Compound & Case & Theory & Remark & Result \\
\hline
chlorine-on-oxygen substitutional defect in InGaZnO4 (amorphous, low density, 5.53 g/cm³) & O site with d(O–Ga) = 1.87 Å and d(O–In) = 2.11, 2.24, 2.42 Å in the defect-free cell, εF at CBM, μ = ½E(Cl2) and ½E(O2) & HSE06 (relaxed in HSE06) & a learned potential made the glass; not checked against measurements; one site in one model; includes a lasting rearrangement of the glass & E_f (q = +1) 2.58 eV \\
F interstitial in an amorphous In-Zn mixed oxide (In:Zn = 1:1 by moles of metal) & site occupied as fluoride at defect charge -1, F sitting 2.10 and 2.45 Å from two In cations and 2.44 Å from one Zn, electron chemical potential at the CBM, ½F2 reference state & DD-PBE0 & a learned potential made the glass; not checked against measurements; one site in one model & E_f (q = -1) -3.38 eV \\
adsorbed CHNH2 on Si-terminated Mo3Si(110) & - & rev-vdW-DF2 & this method missed its lab check & energy of formation from CH4(g), NH3(g) and H2(g) 0.81 eV \\
F interstitial in 3:2:1 (In:Ga:Zn) amorphous In-Ga-Zn oxide & site-averaged, EF at the CBM, relative to ½F2 & DFT-HSE06 & a learned potential made the glass; not checked against measurements & E_f (q = -1) -2.95 eV \\